Computed values

According to GGA-PBE, Mg2CuGe (F-43m, No. 216) has a cell volume per atom of 18 A^3/atom.
According to GGA-PBEsol, Cd4S2SeTe (R3m, No. 160) ((0001) plane strained biaxially by +1%) has a strain energy Es of 1.248 meV per atom and an average in-plane normal stress (+ tensile, − compressive) of 0.859 GPa.
According to r²SCAN, Y3NbO7 (Cmmm) has a lattice parameter a of 7.360 Å, a cell parameter along the b axis of 10.54 Å, a c-axis lattice parameter of 3.810 Å, a crystal density of 5.301 g/cm^3 and an average distance from each atom to its closest neighbor of 2.091 Å.
According to GFN1-xTB (tight binding), Ga5P2As2Sb (R3m, No. 160) ((0001) plane strained biaxially by -1.5%) has a strain energy Es of 4.499 meV per atom and an average in-plane normal stress (+ tensile, − compressive) of -2.021 GPa.
At the r²SCAN level, CdZnS2 (Cm) (on the lattice of CdZnSe2) shows an average distance from each atom to its closest neighbor of 2.497 Å and an average distance from the S site to its 4 nearest neighbors of 2.558 Å.
At the SevenNet-0 (machine-learned potential) level, ThCo2H2 (P6/mmm, No. 191) shows a minimum optical phonon frequency ω_min at the Γ point (imaginary modes negative) of -696.1 cm⁻¹.
At the GGA-PBEsol level, a sheet of BiSBr shows an average distance from each atom to its closest neighbor of 2.823 Å, a distance between the outermost atomic planes of 6.472 Å, a lattice parameter a of 4.080 Å, a cell parameter along the b axis of 5.522 Å and an average distance from the Bi site to its 6 nearest neighbors of 2.827 Å.
At the PET-OMat-S (machine-learned potential) level, RuAg (Cmmm) shows an E_form of 0.6 eV/atom.
At the LDA level, MnCo2 (P-3m1, No. 164) (remark: without LO-TO splitting) shows a highest optical phonon frequency at Γ of 324 cm⁻¹.
At the GGA-PBE level, HfTiZr2O8 (I-42m, No. 121) ((110) plane strained biaxially by +1.5%, remaining dimensions unchanged) shows a minimum optical phonon frequency ω_min at the Γ point (imaginary modes negative) of 78.59 cm⁻¹, an ε∞ (isotropic average) of 5.568 and a polarization-averaged long-wavelength refractive index of 2.360.
At the MS2 level, PdNiGe2 (Pmn21, No. 31) (remark: doubtful: it includes the strain energy of another functional's geometry) shows an E_form of -0.4 eV/atom.
At the MACE-MPA-0 (machine-learned potential) level, K3NbO8 (I-42m, No. 121) ((100) plane strained biaxially by +2.4%) shows a cell volume per atom of 17 A^3/atom.
At the LDA level, VSSe (P63mc, No. 186) (in the unit cell of SnSSe) shows a DOS near EF (about ±0.2 eV) of 1.265 states/eV per atom, a near-EF spin polarization of 88.11 % and a maximum local spin moment of 1.168 Bohr magnetons.
According to TPSS, CdO (Fm-3m) has a computed bandgap of 0.0 eV. Measurements on it find an optical gap of 2.29 eV (polycrystal, direct, Burstein-shifted, electron concentration 0.9 to 1.6e20 cm-3, photocurrent quantum yield spectra).
According to GGA-PBEsol, CdZn3Te4 (Cm, No. 8) ((001) plane strained biaxially by -2.25%, remaining dimensions unchanged) has a directionally averaged hole effective mass (harmonic mean) of 0.189 m_0, a strain energy Es of 11.33 meV per atom and an average in-plane normal stress (+ tensile, − compressive) of -2.718 GPa.
According to RPBE, RuFe2Ni (P4/mmm, No. 123) (uniaxial strain ∥ [001]: +2%) has a DOS near EF (about ±0.2 eV) of 1.406 states/eV per atom, an average vF of 2.062 10⁵ m/s, a near-EF spin polarization of -15.90 % and a maximum local spin moment of 2.389 Bohr magnetons.